{"formula": "Ge vacancy near the pseudomorphic Si0.5Ge0.5/Si(001) interface", "case": "7.8 Å into the Si0.5Ge0.5 from interface 1, at a site bonded to 2 Ge + 2 Si, Fermi level at the VBM of Si0.5Ge0.5, against Ge", "xc": "HSE06", "remark": "one site in one model; not checked against measurements", "E_f (q = -2) [eV]": 4.03}
{"formula": "single oxygen vacancy flanked by 2 N that substitute for 2 O, near the interface of amorphous Al2O3 on amorphous InGaZnO4", "case": "0.7 Å into the amorphous InGaZnO4 from interface 2", "xc": "HISS", "remark": "one site in one model; a metastable level in HSE06; the glass itself may hold the carrier; includes a wider rearrangement of the stack; an unsure charge correction; the same calculation in HSE06 missed its lab check", "thermodynamic charge-state transition energy (+4/+3) measured from the valence band top of amorphous InGaZnO4 [eV]": 2.77, "thermodynamic charge-state transition energy (+3/+2) measured from the valence band top of amorphous InGaZnO4 [eV]": 3.39}
{"formula": "In-Zn-O in the amorphous phase (In:Zn at. ratio 5:1)", "case": "In atom (bonded to 6 O; 3.76 Å from the defect) at interstitial H (charge -1; as a hydroxyl; nearest metals Zn at 2.1 Å, In at 2.5 Å, In at 2.5 Å, In at 2.6 Å and In at 3.2 Å)", "xc": "r²SCAN", "remark": "not checked against measurements; a learned potential made the glass; it may ionize in a larger cell; metals trap two of the electrons, and in HSE06 such forms are almost never as stable as charge +1; without the cell's charged background, about 0.2 eV higher per unit of positive charge; with the core hole its sign may differ", "In 1s binding energy shift without final-state effects, relative to the In average in the defect-free film [eV]": -0.44, "initial-state contribution to the In 1s binding energy shift, referenced to the same atom with no defect present [eV]": -0.03}
{"formula": "amorphous Ga2O3", "case": "hydroxyl's O at an O vacancy holding two H (charge +2)", "xc": "r2SCAN ΔSCF", "remark": "a learned potential made the glass", "O 1s ΔBE spread (1σ over 4 sites) [eV]": 0.23}
{"formula": "silicon oxycarbide (amorphous, 9 at% C, 0 at% H, model formula Si42C10O64)", "case": "one N2 molecule, at one cell's bottleneck, in a ring of 12 Si, 1 C and 11 O atoms, centred 2.82 Å from the nearest atom of the undisturbed glass, closest contact N to O 2.90 Å, at the transition state", "xc": "r2SCAN+rVV10", "remark": "the glass is a bond-switching model; for the intact gas, which may also react with the glass; the top is approximate, as no saddle converged", "net charge of the molecule from Bader analysis [e]": 0.00, "length of the intramolecular bond (r_intra) [Å]": 1.112, "largest single-atom displacement of the glass network [Å]": 0.07, "strain energy E_strain of the host glass [eV]": 0.01}
{"formula": "free pair of neutral hydrogen and phosphorus atoms", "case": "lowest electronic state found, spin-unrestricted", "xc": "scalar-relativistic r2SCAN", "net number of unpaired spins at a separation of 0.05 Å": 2, "net number of unpaired spins at a separation of 0.07 Å": 2, "net number of unpaired spins at a separation of 0.1 Å": 2, "net number of unpaired spins at a separation of 0.125 Å": 2, "net number of unpaired spins at a separation of 0.15 Å": 2, "net number of unpaired spins at a separation of 0.2 Å": 2}
{"formula": "intermediate in the aqueous oxidation of the In-Sb bond of In(OH)2(H2O)-SbH2 (a cluster model of InSb) by H2O2", "case": "3 further explicit waters, etchant at 1 mol/L, multistep oxidation; at this point: with the bond whole and a new group other than water on the metal", "xc": "ωB97M-V/SMD//B3LYP-D4", "In–Sb(leaving group) Wiberg bond index": 1, "q_IAO(central In) [e]": 1.19, "IAO atomic charge on the departing Sb atom [e]": 0.12}
{"formula": "AlN(0001) with 0.75 ML NH2 and 0.25 ML NH3 on the top-layer Al atoms", "case": "band of the wag of NH2 bonded to Al (mixed with the rock of NH2 bonded to Al; motion of the slab's own bonds; the highest in wavenumber of 3 such; one mode per cell), 1.0 nm² cell", "xc": "PBEsol", "remark": "not checked against measurements; the slab has an unscreened polarization field", "absolute IR intensity A per cell (E-field perpendicular to the surface) [km/mol]": 9.7}
{"formula": "Ga-Zn-O in the amorphous phase (Ga:Zn at. ratio 1:5)", "case": "O atom (bonded to 4 Zn; 3.16 Å from the defect) at interstitial H (charge +1; as a hydroxyl; nearest metals Zn at 2.3 Å, Zn at 2.4 Å, Zn at 2.5 Å, Zn at 2.7 Å and Zn at 2.7 Å)", "xc": "r²SCAN", "remark": "not checked against measurements; a learned potential made the glass; includes a lasting rearrangement of the glass; without the cell's charged background, about 0.2 eV higher per unit of positive charge; with the core hole its sign may differ", "O 1s binding energy shift without final-state effects, relative to the O average in the defect-free film [eV]": -0.34, "initial-state contribution to the O 1s binding energy shift, referenced to the same atom with no defect present [eV]": -0.19}
{"formula": "free pair of neutral titanium and copper atoms", "case": "lowest electronic state found, head-on collision, by centre-of-mass energy", "xc": "scalar-relativistic PBE0", "remark": "not checked against measurements", "minimum interatomic separation R_min in a collision at 1000 eV [Å]": 0.516, "minimum interatomic separation R_min in a collision at 3000 eV [Å]": 0.3539}
{"formula": "an interstitial O2 molecule in amorphous In-Ga oxide (In:Ga = 1:5)", "case": "at a site beside a void where it rests at charge 0 as a triplet O2 molecule, with O bonded to no metal, and O bonded to Ga at 2.34 Å, Fermi level at the conduction band minimum, against O2 gas", "xc": "HSE06", "remark": "a learned potential made the glass; not checked against measurements, and a related check on crystals missed; without dispersion; one site in one model", "E_f (q = 0) [eV]": 1.22, "E_f (q = -1) [eV]": -0.21, "E_f (q = -2) [eV]": -0.92}
{"formula": "amorphous 3:1:2 indium-gallium-zinc oxide", "case": "O atom (bonded to 1 In, 1 Ga and 2 Zn; 3.38 Å from the defect) at interstitial H (charge -1; as a hydroxyl; nearest metals In at 2.4 Å, In at 2.5 Å, Ga at 2.6 Å, Zn at 2.7 Å and Zn at 2.8 Å)", "xc": "r²SCAN", "remark": "such values missed their lab check; a learned potential made the glass; metals trap two of the electrons, and in HSE06 such forms are almost never as stable as charge +1", "¹⁷O quadrupolar coupling constant C_Q [MHz]": 2.96, "asymmetry ηQ of the quadrupole coupling tensor": 0.35}
{"formula": "bulk crystalline NiCl2", "sg": "R-3m", "case": "etch reaction NiCl2(s) + CH3COOH(g) → NiCl(CH3COO)(g) + HCl(g)", "xc": "r2SCAN+rVV10", "overall reaction energy, normalized per atom removed [eV]": 2.75}
{"formula": "wurtzite Al0.67Sc0.33N doped with 8.33% Y on the cation sites", "case": "(0001) film at +2% biaxial strain, one quasi-random Al28Sc16Y4N48 cell", "xc": "PBEsol", "remark": "the same calculation in r2SCAN+rVV10 missed its lab check", "high-frequency dielectric constant perpendicular to the c axis": 5.74, "electronic dielectric constant along [0001]": 6.09}
{"formula": "the aqueous cleavage of the Si-N bond of Si(NH2)3-N(CH3)2 (a cluster model of SiCN) by water (helped by H3PO4)", "case": "3 further explicit waters, etchant at 1 mol/L, associative path", "xc": "ωB97M-V/SMD//B3LYP-D4", "remark": "this method missed its lab check", "Gibbs free energy of the third intermediate (adduct) relative to the separated reactants at 25 °C [kJ mol⁻¹]": -98.4, "relative Gibbs energy of TS4 (Si-O bond breaking, 25 °C, separated reactants set to zero) [kJ mol⁻¹]": -44.2, "Gibbs free energy of the fourth intermediate (adduct) relative to the separated reactants at 25 °C [kJ mol⁻¹]": -85.6, "Gibbs free energy of TS5 (H transfer) relative to the separated reactants at 25 °C [kJ mol⁻¹]": -74.5, "Gibbs free energy at 25 °C of adduct intermediate Int5 referenced to the infinitely separated reactants [kJ mol⁻¹]": -85.6, "relative free energy of TS6 (Si-N scission, 25 °C, isolated reactants = 0) [kJ mol⁻¹]": -53.1}
{"formula": "diffusion of the Al vacancy in bulk CsCl-type RhAl", "xc": "RPBE", "remark": "not checked against measurements", "migration energy (Em) [eV]": 1.95}
{"formula": "bare Cu(111) surface", "case": "reaction Ru(EtCp)2 → C14H17Ru* + H* (by C-H scission; Ru(EtCp)2 = bis(ethylcyclopentadienyl)ruthenium) at a full inhibitor layer of benzenethiol (bound by PhSH → C6H5S* + ½ H2; 5.4 per nm²), less one molecule per cell,, 1.48 nm² cell", "xc": "optB88-vdW//r2SCAN+rVV10", "remark": "not checked against measurements; an unconfirmed saddle; the inhibitors move aside, over an unknown barrier", "transition-state energy referenced to the reactants at infinite separation [eV]": 2.20, "transition-state energy relative to the adsorbed state [eV]": 2.95, "ΔETS = ETS(with inhibitor) − ETS(without inhibitor), best site on each surface [eV]": 2.02}
{"formula": "gaseous c-C4F7", "case": "name: heptafluorocyclobutyl radical", "xc": "ωB97M-V//ωB97X-D3(BJ)", "energy change on structural relaxation of the cation after vertical ionization [eV]": -0.59, "E(anion, optimized) − E(anion, neutral geometry) [eV]": -0.82}
{"formula": "aqueous conversion of [Co(C2H2N3)(H2O)5]⁺ (octahedral, quartet, ligand bound by 1 ring N) to [Co(C2H2N3)(H2O)4]⁺ (trigonal bipyramidal, quartet, ligand bound by 1 ring N)", "case": "balanced by liquid water; ligand, in any protonation state: 1,2,3-triazole", "xc": "LC-ωPBE-D3(BJ)/SMD//B3LYP-D4 with no outer waters", "remark": "not checked against measurements", "Gibbs energy change under standard-state conditions at 25 °C [kJ mol⁻¹]": 7.5}
{"formula": "free pair of neutral oxygen and lead atoms", "case": "lowest electronic state found, head-on collision, by centre-of-mass energy", "xc": "scalar-relativistic PBE0", "remark": "not checked against measurements", "minimum interatomic separation R_min in a collision at 300 eV [Å]": 0.723, "minimum interatomic separation R_min in a collision at 1000 eV [Å]": 0.507, "minimum interatomic separation R_min in a collision at 3000 eV [Å]": 0.3407}
{"formula": "β-Si3N4(0001) with 6.0 NH2 and 6.0 NH per nm²", "case": "N atom (in C10H24MoN3; bonded to C and Mo; one of 2 alike) of the adsorbed product of the step N-H* + Mo(NtBu)2(NMe2)2 → N-Mo(NtBu)2(NMe2)* + HNMe2, coverage 0.67 per nm²", "xc": "r2SCAN ΔSCF on r2SCAN+rVV10 geometries", "remark": "its lab check passed, but had no case like this; the product may have lower forms", "BE(N 1s) relative to E_vac of the surface prior to adsorption (single-line experimental calibration) [eV]": 401.30, "N 1s BE shift from the substrate signal [eV]": 0.88, "initial-state part of BE(N 1s) − BE(substrate N 1s) [eV]": 1.48, "screening component of the substrate-referenced nitrogen 1s binding-energy shift [eV]": -0.60}
{"formula": "protolytic elimination of HCl from RuCl4 + CH3OH to form Ru(CH3O)Cl3 in the gas phase", "xc": "PBE0-D3(BJ)//ωB97X-D3(BJ)", "remark": "the same calculation in ωB97M-V missed its lab check on activation energies; the saddle lies below the separated products; a ground state's spin is unsure", "enthalpy barrier at 298 K with respect to the free reactants on the singlet potential energy surface [kJ mol⁻¹]": 12.6}
{"formula": "Ca-substituted polar orthorhombic ZrO2 with Ca on 3.12% of cation sites, having compensating vacancies on 1.56% and uncompensated vacancies on 1.56% of its O sites", "case": "stress-free, one quasi-random Zr31CaO62 cell, uniform polarization reversal through the tetragonal structure", "xc": "PBEsol", "remark": "the same calculation in r2SCAN+rVV10 missed its lab check; real films switch at far lower fields", "homogeneous-switching coercive field from the path's steepest slope, forward [MV/cm]": 7.8, "theoretical intrinsic coercivity from the steepest slope of the polarization-reversal path, backward [MV/cm]": 6.0}
{"formula": "gas-phase abstraction Pt(MeCp)(CH3)3 + CH3 → Pt(cyclo[C(CH2)CHCHCHCH])(CH3)3 + CH4", "xc": "ωB97X-D3(BJ)", "Hirshfeld stockholder charge on the first product's platinum atom [e]": 0.49, "r(C–H) for the bond formed in the second product [Å]": 1.10, "Mayer bond order of the new C-H bond in the second product": 1.00, "charge on the carbon centre in the second product by Hirshfeld partitioning [e]": -0.17}
{"formula": "wurtzite Al0.75Sc0.25N doped with 2.08% Gd on the cation sites", "case": "stress-free, one quasi-random Al35Sc12GdN48 cell", "xc": "r2SCAN+rVV10", "mean Z*⊥(N), perpendicular to c [e]": -2.72, "mean transverse (Born) effective charge Z*T of N for displacement and polarization along c [e]": -2.88}
{"formula": "the gas-phase ion-pair formation e⁻ + CHI → CH⁺ + I⁻ + e⁻", "xc": "r2SCAN-D4//ωB97X-D3(BJ)", "remark": "not checked against measurements; a ground state's spin is unsure", "thermochemical threshold at 0 K [eV]": 10.78}
{"formula": "otherwise H-passivated C(111) diamond surface", "case": "reaction C2H2(g) → C2H2* (addition to dangling bonds; one C atom bonds to the bare site) at a bare C atom, a neighbouring C bears H, 0.88 nm² cell", "xc": "r2SCAN+rVV10", "ZPE correction to the activation barrier, relative to the adsorbed state [eV]": -0.02, "zero-point vibrational energy (ZPVE) correction to the TS energy, relative to the separated reactants [eV]": 0.00, "change in the pre-reaction adsorption energy on including ZPE [eV]": 0.02, "zero-point vibrational energy (ZPVE) correction to the reaction energy of the product relative to the separated reactants [eV]": 0.10}
{"formula": "amorphous 1:3:6 indium-gallium-zinc oxide", "case": "O atom (bonded to 2 In, 1 Ga and 1 Zn at 1.91 to 2.28 Å), defect-free, quenched sample 1", "xc": "r²SCAN", "remark": "such values missed their lab check; a learned potential made the glass; the sign means little, as η is near 1", "¹⁷O quadrupolar coupling constant C_Q [MHz]": -2.65, "asymmetry ηQ of the quadrupole coupling tensor": 0.94}
{"formula": "(101) surface of non-polar orthorhombic (Pbcn) HfO2", "case": "with water at a chemical potential of -1.0 eV from a free molecule's energy at 0 K, lowest termination found", "xc": "r2SCAN+rVV10", "remark": "this method missed its lab check", "surface energy [J/m²]": 1.11}
{"formula": "single Ir adatom at a B-type step on Ir(111) with Zn in every other edge site", "xc": "transition-state theory on RPBE with r2SCAN+rVV10's prefactor", "remark": "the same calculation in r2SCAN+rVV10 missed its lab check on barriers; the adatom is metastable, as it's lower once it enters or rearranges the surface; the added element's arrangement is assumed; the prefactor is assumed, and may be tenfold off", "single-path rate of adatom descent at the step via atomic exchange at 25 °C [s⁻¹]": 2.2e+07, "single-path rate of adatom descent at the step via atomic exchange at 100 °C [s⁻¹]": 2.2e+08, "single-path rate of adatom descent at the step via atomic exchange at 250 °C [s⁻¹]": 3.2e+09, "single-path rate of adatom descent at the step via atomic exchange at 400 °C [s⁻¹]": 1.4e+10}
{"formula": "Ge-doped InGaZnO4 (R3m, 25% of In sites substituted, 3.1×10²¹ cm⁻³)", "case": "crystal with Ga and Zn in separate layers, periodic array of neutral dopants, at the undoped r2SCAN lattice, no spin-orbit coupling", "xc": "HSE06 on r2SCAN geometries", "remark": "not checked against measurements", "Fermi energy measured from the bottom of the conduction band for rigid filling of the undoped host bands with as many electrons [eV]": 2.006, "D(EF) for rigid bands of the pure host at matched electron density [per eV per cm³]": 3.2e+21}
{"formula": "SiH2OCH(CH3)2/C54-TiSi2(111) (Si-terminated)", "xc": "rev-vdW-DF2", "Bader net charge Q_ads [e]": -0.52, "ΔΦ upon adsorption (1 adsorbate per 1.36 nm²) [eV]": -0.58, "harmonic ν_max of the adsorbate [1/cm]": 3024}